Formula, Symmetry, Case, Method, Lattice parameter a [Å], c lattice constant [Å], ρ [g/cc], Average nearest-neighbor distance [Å], Minimum first-shell distance around Hg [Å], Maximum distance from Hg to its first-shell neighbors [Å]
HgAgBrI, P3m1, at 3 GPa, PBE+D3(BJ), 3.968, 23.40, 8.044, 2.846, 2.851, 3.496